DFT (LDA) gives Se substituting for Br in InSb2O4Br (space group P4/mmm) (1 in 4) (remark: doubtful: it includes the strain energy of another functional's geometry) a substitution energy of 2.1 eV.

DFT (LDA) gives Br_S (next to 1 Ag, 2 In and 1 Sn) in rhombohedral AgIn₃Sn₂S₈ (silver indium tin sulfide) (space group No. 160) (substituted fraction x = 1/16) (remark: doubtful: it includes the strain energy of another functional's geometry) a substitution energy of -0.6 eV.